| Compound | Symmetry | System | Theory | Remark | Result | experimental value |
|---|---|---|---|---|---|---|
| AcNi2Ge | R-3m | - | r²SCAN+DMFT at 600 K with a fixed double counting | - | share of the density of states projected onto magnetic ions at the poorer gap edge in dynamical mean-field theory (0 if there is no gap or a wide band sets it) 0.00 % | - |
| BeB2C2 | Pmmn | - | r²SCAN | - | bulk modulus 202 GPa | - |
| CuMgMo2N2 | P63/mmc | - | r²SCAN | - | calculated energy band gap 0.00 eV | - |
| GaMn2Zn2BiTe4 | Pmn21 | - | r²SCAN+rVV10 | - | bulk modulus 46 GPa | - |
| MoBiSmO5 | P-1 | - | r²SCAN+rVV10 | 4f moments left out | largest atomic magnetic moment 0.10 Bohr magnetons; magnetization 0.01 T; absolute DOS spin polarization at E_F 47 %; energy of the lowest non-ferromagnetic order relative to the ferromagnetic state 10 meV per magnetic atom | - |
| ReHfBa2N5 | I4/mmm | - | r²SCAN | - | atomic volume 16.7 Å3/atom | - |
| Th2Se3 | P-4m2 | - | r²SCAN | - | formation energy -1.91 eV per atom | Th2Se3 (Pnma): formation enthalpy = -936 kJ/mol (298 K, static bomb calorimetry) |
| LiIn4GeBi3 | P-43m | (111) surface plane | r²SCAN+rVV10 | - | surface energy γ 0.57 J/m² | - |
| tetragonal barium carbodiimide | - | - | r²SCAN | - | density 4.51 g cm⁻³; formation energy ΔE_cp relative to the most competing phases -430 meV per atom; cohesive energy (E_coh) 5.75 eV per atom | BaCN2 (orthorhombic, Pn21a or Pnma): density = 3.11 g/cm³ (single crystal, X-ray density, X-ray diffraction) |
| Nb4RhCaK4O15 | P4/m | double counting: following, bands: pbesol, kelvin: 600 | PBEsol+DMFT at 600 K, paramagnetic | - | DMFT gap in the paramagnetic phase 0.0 eV; m*/m_band (DMFT) 1.32; DMFT Sommerfeld coefficient C_el/T per formula unit 8.9 mJ/(mol K²); largest PM-state long-lived site magnetic moment along one axis calculated with DMFT 0.30 Bohr magnetons; max. local √⟨m_z²⟩ (DMFT) 1.35 Bohr magnetons | - |
| AuAgSrGe | Cmcm | - | r²SCAN | - | density 8.28 g cm⁻³; formation energy ΔE_cp relative to the most competing phases 68 meV per atom; cohesive energy (E_coh) 3.49 eV per atom; total density of states (TDOS) at E_F 0.46 per eV per atom | - |
| Bi4O6S4 | Cm | - | r²SCAN+rVV10 | - | atomic volume 18.8 Å3/atom | - |
| germanium oxide | I4/m | - | DD-RSH-CAM with spin-orbit coupling | - | calculated energy band gap 6.93 eV | GeO2 (rutile, P42/mnm): optical gap = 5.35 eV (direct-allowed transition) |
| A-site-ordered perovskite Fe4Cu3BiO12 | - | - | r²SCAN | - | magnetic moment 0.70 μB/atom | - |
| LISe | Pmc21 | - | a photovoltaic cell's simulation (drift-diffusion, with HSE06's gap and AMSET on r²SCAN's bands) | - | optical-to-electrical conversion efficiency under 450 nm laser irradiation 54.4 %; fill factor (FF) under a 450 nm laser 86 %; I_sc per watt of incident laser power at 450 nm 355 mA/W; V_oc under 450 nm laser irradiation 1.78 V | - |
| Fe2ThGeC | P4mm | - | r²SCAN | - | density 8.49 g cm⁻³; formation energy ΔE_cp relative to the most competing phases 244 meV per atom; cohesive energy (E_coh) 5.48 eV per atom; total density of states (TDOS) at E_F 0.37 per eV per atom | - |